With AMSET without the carriers' screening of phonons (r2SCAN's bands fitted to HSE06's, with spin-orbit coupling), we obtain for AgSi2P3 (Cc) (temperature: 600, bands: hse06, carriers: electrons, doping: 19) a Fröhlich scattering rate for electrons in the pristine material at 600 K of 19.7 per ps and a thermoelectric power from AMSET for 10¹⁹ electrons/cm³ at 600 K of -349 uV/K.